Task: estimate the DFT-r2SCAN result for MgHf4Co5 [P4/mmm, tetragonal].
Answer: density 11.45 g/cm³, mean distance to the nearest neighbour 2.653 Å, lattice constant a 3.115 Å, lattice constant c 15.44 Å and mean distance from the Hf site to its 8 nearest neighbours 2.678 Å

Q: What does DFT-r2SCAN give for Ti3HfCN3 [P4/mmm, tetragonal] (+4.5% [110] uniaxial strain)?
A: The lattice constant a is 4.412 Å, the lattice constant c is 4.334 Å, the density is 7.414 g/cm³, the mean distance to the nearest neighbour is 2.167 Å, the shortest distance from Hf to its first shell of neighbours is 2.167 Å and the longest distance from Hf to its first shell of neighbours is 2.206 Å.

Q: What does PBEsol+DMFT give for VFePdNi [P2/m, monoclinic]?
A: The largest lasting moment of a d shell in the paramagnet is 1.898 μB and the largest instantaneous moment of a d shell is 2.416 μB.

Task: estimate the PBEsol+DMFT result for CrRh2Pb [I4/mmm, tetragonal] (+2% (001) biaxial strain, out-of-plane dimension fixed).
Answer: largest lasting moment of a d shell in the paramagnet 3.918 μB and largest instantaneous moment of a d shell 4.079 μB

Task: estimate the DFT-HSE06 result for Na2CdBr4 [Cmmm] (-1.5% uniaxial strain along [001]) (remark: doubtful).
Answer: hole mass (harmonic mean over directions) 1.625 m_e

Task: estimate the rVV10 result for VNi2Te6 [C2/m, monoclinic] (under 3 GPa).
Answer: density of states within about 0.2 eV of the Fermi level 0.641 states/eV per atom, spin polarisation near the Fermi level 22.93 % and largest spin moment on one atom 1.580 μB

Q: What does DFT-PBEsol give for RbDyO2 [R-3m, rhombohedral]?
A: The formation energy is -2.72 eV per atom.

Task: estimate the SevenNet-0 (machine-learned potential) result for Ca2CdO2I2 [C2/m].
Answer: formation energy -1.93 eV per atom